HfPtSe4 [C2/m] by PBE+D3(BJ) → lattice constant a 13.66 Å, lattice constant b 3.717 Å, lattice constant c 12.38 Å, density 8.254 g/cm³, mean distance to the nearest neighbour 2.575 Å, β of the conventional cell 118.1 °